{"formula": "diamond-cubic Ge", "sg": "Fd-3m", "case": "Ga on Ge's site next to a vacancy of Ge, at the measured lattice, charge -2, spin 1/2, about Cs symmetry, nucleus: Ge with 4 Ge at 2.45 to 2.51 Å, 4.47 Å from the atom with the most spin, mean of 2 alike", "xc": "HSE06", "remark": "probably depends on the cell's size; sensitive to the k-mesh; the isotropic part lacks core polarization", "⁷³Ge principal hyperfine coupling constant of smallest magnitude [MHz]": -3.82, "intermediate-magnitude principal value of the ⁷³Ge hyperfine tensor [MHz]": -3.87, "principal component of A(⁷³Ge) with the largest absolute value [MHz]": -6.18}
{"formula": "zinc-blende SiGe", "sg": "No. 216", "case": "mercury replacing silicon, an ordered alloy, charge +1, spin 3/2, about Td symmetry, nucleus: Ge with 3 Si at 2.38 Å and 1 Hg at 2.59 Å, 2.59 Å from the atom with the most spin, mean of 4 alike", "xc": "HSE06", "remark": "the ground state is unsure; probably depends on the cell's size; sensitive to the k-mesh; the isotropic part lacks core polarization", "⁷³Ge principal hyperfine coupling constant of smallest magnitude [MHz]": -0.12, "intermediate-magnitude principal value of the ⁷³Ge hyperfine tensor [MHz]": -0.12, "principal component of A(⁷³Ge) with the largest absolute value [MHz]": -13.3}
{"formula": "rutile GeO2", "sg": "P42/mnm", "case": "N on O's site next to a vacancy of O, charge 0, spin 1/2, about C2v symmetry, nucleus: Ge with 1 N at 1.88 Å and 5 O at 1.90 to 1.98 Å, 6.25 Å from the atom with the most spin", "xc": "HSE06", "remark": "this charge is never the stable one; the isotropic part lacks core polarization", "⁷³Ge principal hyperfine coupling constant of smallest magnitude [MHz]": -60.5, "intermediate-magnitude principal value of the ⁷³Ge hyperfine tensor [MHz]": -60.5, "principal component of A(⁷³Ge) with the largest absolute value [MHz]": -65.0}